{"compound": "YTe3", "space_group": "Cmcm", "method": "HSE06", "calculated band gap with SOC [eV]": 0.00}
{"compound": "HfZnGa", "space_group": "P-6m2", "method": "r2SCAN", "calculated band gap with SOC [eV]": 0.00}
{"compound": "In2Pd8Se", "space_group": "Immm", "method": "HSE06", "calculated band gap with SOC [eV]": 0.00}
{"compound": "HfGa2", "space_group": "Cmmm", "method": "r2SCAN", "calculated band gap with SOC [eV]": 0.00}
{"compound": "PtY6Se3S2", "space_group": "C2/m", "method": "HSE06", "calculated band gap with SOC [eV]": 0.00}
{"compound": "Ta3Zn3N", "space_group": "Fd-3m", "method": "r2SCAN", "calculated band gap with SOC [eV]": 0.00}
{"compound": "Ga12IrSc4", "space_group": "Im-3m", "method": "r2SCAN", "calculated band gap with SOC [eV]": 0.00}
{"compound": "NiTa2B2", "space_group": "Immm", "method": "r2SCAN", "calculated band gap with SOC [eV]": 0.00}